Computed values

| Compound | Space group | System | Theory | Remark | Result |
|---|---|---|---|---|---|
| magnesium oxide | Fm-3m | pair made of an O vacancy and S incorporated on the O sublattice, in the lowest form on its migration path | r2SCAN | not checked against measurements | ΔV_rel (q = +2, EF = EV) 22.8 Å³; relaxation volume in charge state +2 with the Fermi level at the conduction band minimum 42.4 Å³ |
| the gas-phase ion-pair formation e⁻ + Pt(MeCp)HMe2 → PtHMe2⁺ + MeCp⁻ + e⁻ | - | - | PBE0-D3(BJ)//ωB97X-D3(BJ) | not checked against measurements | thermochemical onset at 0 K 8.62 eV |
| monoclinic HfO2 | P21/c | W on Hf's site next to a vacancy of O, on the O site with 3 Hf neighbours at a mean 2.08 Å, net spin 2 μB at charge 0 and 3 μB at charge -1, in a metastable form at charge 0 | r2SCAN | the host also self-traps holes; such barriers missed their lab check, and real ones can be far lower | Marcus hole-capture barrier, q = -1 1.84 eV |
| gaseous PMe2(tBu) | - | name: (tert-butyl)dimethylphosphine | r2SCAN-D4//ωB97X-D3(BJ) | not checked against measurements | adiabatic IP 7.25 eV |